Q: What does PBE give for a freestanding sheet of AsSbSeTe2?
A: The formation energy from the elements is -0.11 eV atom⁻¹.

Q: What does LDA give for InGaSe2 [P-6m2]?
A: The formation energy from the elements is -0.52 eV atom⁻¹.

Q: What does r2SCAN+rVV10 give for InZnScO4 [R3m] (-2.4% uniaxial strain along [11-20])?
A: The V/N is 12.4 Å3/atom.

Q: What does PBEsol give for AlInZr4C2 [P-6m2]?
A: The density of electronic states g(E) within roughly 0.2 eV on either side of the Fermi level is 0.309 states/eV per atom.

Task: estimate the PBE result for AlTi2N3 [C2/m].
Answer: V/N 9.3 Å3/atom

Q: What does PBE+D3(BJ) give for V2Re2S7Te [P3m1]?
A: The ρ is 6.657 g/cm3, the mean NN distance is 2.394 Å, the lattice parameter along the a axis is 3.173 Å, the unit-cell edge length c is 23.64 Å and the mean radius of the first coordination shell around the rhenium site is 2.377 Å.

Task: estimate the PBEsol+D3 result for GaAl2N2P [P21] (remark: doubtful).
Answer: hole effective mass (harmonic mean over directions) 0.488 mₑ

Q: What does optB88-vdW give for WNb [Cmmm] (remark: without LO-TO splitting)?
A: The maximum zone-center phonon frequency (no LO-TO splitting) is 226 cm⁻¹.

Task: estimate the PBE result for monoclinic NaOH [P21/m] (+1.5% biaxial strain in the (010) plane) (remark: doubtful).
Answer: hole effective mass (harmonic mean over directions) 1.358 mₑ

Task: estimate the LDA result for Sn2RbCsBr6 [P4/mmm] (remark: doubtful: the gap is so narrow that the bands may be inverted).
Answer: hole effective mass (harmonic mean over directions) 0.028 mₑ

Q: What does r²SCAN give for Ag3Pt [Pm-3m]?
A: The mean Fermi velocity ⟨v_F⟩ is 9.303 10⁵ m/s.

Task: estimate the r²SCAN result for a freestanding sheet of H4MgCdO4 (+2% biaxial strain in its plane) (remark: doubtful).
Answer: hole effective mass (harmonic mean over directions) 1.193 mₑ

Task: estimate the PBE+U result for W2NiNaO8 [P-3m1].
Answer: V/N 15.7 Å3/atom

Q: What does SCAN give for MgNiCr4O8 [F-43m]?
A: The calculated band gap is 0.00 eV.

Task: estimate the r²SCAN result for PbTi3 [P63/mmc] (+2.4% biaxial strain in the (0001) plane).
Answer: V/N 19.0 Å3/atom

Task: estimate the SevenNet-0 (machine-learned potential) result for Ti2NiHfSi4 [P4/mmm] (remark: doubtful: it relaxed to a cell whose proportions differ from the given one's by over 8%).
Answer: V/N 14.3 Å3/atom

Task: estimate the SCAN result for Y2SSe2 [P-6m2].
Answer: V/N 29.6 Å3/atom

Q: What does LDA give for Zr5Sn3O [P63/mcm]?
A: The V/N is 18.8 Å3/atom.

Task: estimate the WC result for wurtzite AlN (+3.38% shear strain between [1-100] and [0001]).
Answer: total energy per atom referenced to zero strain 4.169 meV per atom and shear component of the stress tensor 3.753 GPa

Q: What does PBEsol give for SnNiCuIn [F-43m] (on the lattice of AuCuNiSn)?
A: The magnetic moment is 0.00 μB/atom.

Task: estimate the r2SCAN+D3(BJ) result for stannite CdCu2GeSe4 (-3.6% biaxial strain in the (001) plane, other dimensions held).
Answer: calculated min. direct gap 0.408 eV
Experimentally, unstrained CdCu2GeSe4 (α, stannite type, I-42m) has a band gap of 1.2 eV.

Task: estimate the LDA result for Pb4SSeTe2 [Pm].
Answer: calculated band gap 0.00 eV

Q: What does SevenNet-l3i5 (machine-learned potential) give for Al5CuNbW [P4/mmm]?
A: The V/N is 15.1 Å3/atom.

Task: estimate the PET-OMat-S (machine-learned potential) result for Ni4CoFe5 [C2/m].
Answer: V/N 11.2 Å3/atom

Q: What does LDA give for tetrataenite (NiFe) (remark: doubtful: it includes the strain energy of another functional's geometry)?
A: The formation energy from the elements is -0.03 eV atom⁻¹.

Q: What does PBEsol give for TaScBa2O6 [P4/mmm] (-1.2% biaxial strain in the (001) plane) (remark: doubtful)?
A: The hole effective mass (harmonic mean over directions) is 1.613 mₑ.

Q: What does PBE give for FeCuCl4 [Cmmm]?
A: The V/N is 22.0 Å3/atom.

Task: estimate the PBE+D3(BJ) result for Sb10Se3 [R-3m].
Answer: formation energy from the elements -0.10 eV atom⁻¹

Q: What does PBE give for MgCdZn2O4 [P1] (P1 order with 73% unlike pairs)?
A: The ρ is 5.141 g/cm3, the mean NN distance is 2.016 Å, the lattice parameter along the a axis is 6.416 Å, the length of lattice vector b is 6.746 Å and the unit-cell edge length c is 7.945 Å.

Task: estimate the PBEsol result for InGaScAlS6 [R3].
Answer: ρ 3.841 g/cm3, mean NN distance 2.430 Å, lattice parameter along the a axis 6.272 Å, unit-cell edge length c 17.09 Å and mean distance d_avg of the 4 nearest atoms from the S site 2.518 Å

Task: estimate the r²SCAN result for HfZr3Si4 [Pmmm] (on the lattice of HfTi3Si4).
Answer: density of electronic states g(E) within roughly 0.2 eV on either side of the Fermi level 0.358 states/eV per atom

Q: What does r²SCAN give for ordered Si0.5Ge0.5 [P63/mmc] (remark: doubtful)?
A: The density of electronic states g(E) within roughly 0.2 eV on either side of the Fermi level is 0.312 states/eV per atom.